| formula | system | method | result |
|---|---|---|---|
| gaseous TiCl4(thf)⁻ | doublet, anion of: tetrachloro(tetrahydrofuran)titanium | ωB97X-D3(BJ) | largest Cl-Ti-O angle 176 degrees |
| zircon-type HfSiO4 | nitrogen-silicon pair (N_{O}–Si_{Hf}), charge state 0, total spin 1/2, point group approx. Cs | DD-PBE0 on HSE06 geometries | net spin on all the Hf atoms -0.01 electrons; net spin on all the N atoms 0.90 electrons; net spin on all the O atoms 0.11 electrons; net spin on all the Si atoms 0.00 electrons |